{"compound": "Ca2AlNbO6", "space_group": "P21/c", "method": "r²SCAN+rVV10", "shear elastic modulus [GPa]": 112, "elastic modulus [GPa]": 282}
{"compound": "Ta16GaC8As7", "space_group": "P-6m2", "method": "DFT-r2SCAN", "shear elastic modulus [GPa]": 137, "elastic modulus [GPa]": 343}
{"compound": "Al6 Fe1 Ga2", "space_group": "P-62m", "method": "DFT-r2SCAN", "shear elastic modulus [GPa]": 48, "elastic modulus [GPa]": 123}
{"compound": "Li4 Mg1 Sb2", "space_group": "R3m", "method": "r²SCAN+rVV10", "shear elastic modulus [GPa]": 28, "elastic modulus [GPa]": 68}